At the r2SCAN meta-GGA level, LuTiSbO₆ [No. 149] shows a bulk modulus of 170 GPa.

At the r2SCAN meta-GGA level, NaFe2Mo2O8(OH)·H2O [Cm] shows a bulk modulus of 56 GPa.